First-principles data

Crystal; Space group; Method; Result
rhombohedral InRbI₄; R3c, No. 161; r²SCAN+rVV10; "electron density-of-states effective mass 0.89 m_0; effective conduction band density of states (300 K) 2.1e+19 cm^-3; energy separation to the next conduction band 0.06 eV; hole mass 4.1 m_0; density of states effective mass of holes 4.4 m_0; effective valence band density of states (300 K) 2.3e+20 cm^-3"
orthorhombic CuCeBaS₃; Cmcm, No. 63; r²SCAN+rVV10; "electron density-of-states effective mass 0.72 m_0; effective conduction band density of states (300 K) 1.5e+19 cm^-3; E(next same-spin CB) − E(lowest CB) 0.45 eV; density of states effective mass of holes 30 m_0; effective valence band density of states (300 K) 4.1e+21 cm^-3; VB1–VB2 splitting in the spin channel of the VBM 0.00 eV"
YAlIrO6; P-31c; DFT (r2SCAN); "electron density-of-states effective mass 3.9 m_0; effective conduction band density of states (300 K) 2e+20 cm^-3; E(next same-spin CB) − E(lowest CB) 0.00 eV; hole mass 2.8 m_0; density of states effective mass of holes 3.4 m_0; effective valence band density of states (300 K) 1.6e+20 cm^-3"
monoclinic potassium dichromate(VI); C2/c, No. 15; DFT (r2SCAN); "electron density-of-states effective mass 14 m_0; effective conduction band density of states (300 K) 1.4e+21 cm^-3; energy separation to the next conduction band 0.00 eV; hole mass 16 m_0; density of states effective mass of holes 17 m_0; effective valence band density of states (300 K) 1.8e+21 cm^-3"
K2Sc2PaSe6; C2/m; r²SCAN+rVV10; "electron density-of-states effective mass 1.8 m_0; effective conduction band density of states (300 K) 5.9e+19 cm^-3; E(next same-spin CB) − E(lowest CB) 0.07 eV; energy separation to the opposite-spin conduction band minimum 0.08 eV; density of states effective mass of holes 13 m_0; effective valence band density of states (300 K) 1.2e+21 cm^-3"
monoclinic CrNa₃O₄; P2₁, No. 4; r²SCAN+U; "electron density-of-states effective mass 13 m_0; effective conduction band density of states (300 K) 1.2e+21 cm^-3; E(next same-spin CB) − E(lowest CB) 0.00 eV; energy separation to the opposite-spin conduction band minimum 0.86 eV; hole mass 10 m_0; density of states effective mass of holes 7.3 m_0"
monoclinic ScK₃S₃; C2/m, No. 12; r²SCAN+rVV10; "electron density-of-states effective mass 3.5 m_0; effective conduction band density of states (300 K) 1.6e+20 cm^-3; energy separation to the next conduction band 0.73 eV; hole mass 6.9 m_0; density of states effective mass of holes 8.1 m_0; effective valence band density of states (300 K) 5.7e+20 cm^-3"
Ag2PtF6; R-3; r²SCAN+rVV10; "electron density-of-states effective mass 9.7 m_0; effective conduction band density of states (300 K) 7.5e+20 cm^-3; energy separation to the next conduction band 0.14 eV; hole mass 11 m_0; density of states effective mass of holes 24 m_0; effective valence band density of states (300 K) 2.9e+21 cm^-3"